Q: What does PBEsol give for CuCrBa4F12 (space group C2/m) (remark: doubtful: the cell and its end members may not have kept one structure)?
A: The mixing energy relative to Ba2CuF6 and Ba2CrF6 in the Cmce structure is -83.89 meV atom⁻¹.